Calculated properties

According to HSE06, Y3NbO7 [Cmcm] (+0.8% biaxial strain in the (001) plane) has a calculated lowest direct band-gap energy E_dir of 4.591 eV, a direction-averaged hole mass m_h (harmonic mean) of 1.819 m0, a total energy per atom referenced to zero strain of 1.430 meV atom⁻¹ and a direction-averaged in-plane stress σ_ip (positive for tension) of 2.222 GPa.